Q: What does mBEEF give for Li₃Ti₃Ir₃Sn₂Si (space group Imm2)?
A: The energy of mixing ΔE_mix (reference states: LiTiIrSn and LiTiIrSi, both in space group F4̄3m) is 7.140 meV/atom.